According to r2SCAN, SrRh2As2 (I4/mmm) has an Im ε_inter at ħω = 0.5 eV of 46, an Im ε_inter at ħω = 0.75 eV of 25, an Im ε_inter at ħω = 1 eV of 18, an Im ε_inter at ħω = 1.25 eV of 13, an Im ε_inter at ħω = 1.5 eV of 12 and an Im ε_inter at ħω = 2 eV of 12.
At the r2SCAN level, Ba2Pt6GaSb (C2/m, monoclinic) shows an Im ε_inter at ħω = 3 eV of 11 and an Im ε_inter at ħω = 5 eV of 5.3.
According to r2SCAN, TaMoZn4 (F-43m, cubic) has an Im ε_inter at ħω = 3 eV of 22 and an Im ε_inter at ħω = 5 eV of 7.8.
According to r2SCAN, Ni5PdP2 (Immm) has an Im ε_inter at ħω = 3 eV of 14 and an Im ε_inter at ħω = 5 eV of 6.5.
According to r2SCAN, Y2Ni3IrSi4 (P-4m2, tetragonal) has an Im ε_inter at ħω = 0.5 eV of 32, an Im ε_inter at ħω = 0.75 eV of 27, an Im ε_inter at ħω = 1 eV of 26, an Im ε_inter at ħω = 1.25 eV of 22, an Im ε_inter at ħω = 1.5 eV of 19 and an Im ε_inter at ħω = 2 eV of 15.
At the r2SCAN level, Ti3Pd2Pt3 (Immm) shows an Im ε_inter at ħω = 3 eV of 22 and an Im ε_inter at ħω = 5 eV of 10.
According to r2SCAN, La2HfCo (Pnma, orthorhombic) has an Im ε_inter at ħω = 3 eV of 13 and an Im ε_inter at ħω = 5 eV of 5.9.
At the r2SCAN level, LaScPd5Si2 (P4/mmm, tetragonal) shows an Im ε_inter at ħω = 3 eV of 11 and an Im ε_inter at ħω = 5 eV of 9.0.